formula & case & functional & remark & ¹⁷O QCC (C_Q) [MHz] \\
\hline
amorphous InGaZnO4 of low density (5.53 g/cm³) & O atom (bonded to 2 In and 2 Zn at 2.00 to 2.35 Å), defect-free, quenched sample 1 & HSE06 on r²SCAN geometries & such values missed their lab check; a learned potential made the glass; the sign means little, as η is near 1 & 2.18 \\